Computed values

Within PBEsol on r2SCAN+rVV10 geometries, KTaO₃ perovskite ((110) film at +2% biaxial strain, space group Cmm2, pseudocubic axes a ≤ b) (remark: not checked against measurements) is found to have a mean Born effective charge of O along a of -3.25 e, a mean Born effective charge of O along b of -3.25 e and a mean Born effective charge of O along c of -2.95 e.

anatase TiO2 with 1 Gd for Ti and 1 interstitial H in 16 formula units (lowest arrangement found, stress-free, space group Pm, the ideal anatase cell's axes a ≤ b) was studied in PBEsol on r2SCAN+rVV10 geometries (remark: not checked against measurements), where its mean Born effective charge of O along a equals -3.07 e, its mean Born effective charge of O along b equals -3.12 e, its mean Born effective charge of O along c equals -2.75 e, its mean Born effective charge of H along a equals 0.48 e, its mean Born effective charge of H along b equals 0.63 e and its mean Born effective charge of H along c equals 0.39 e.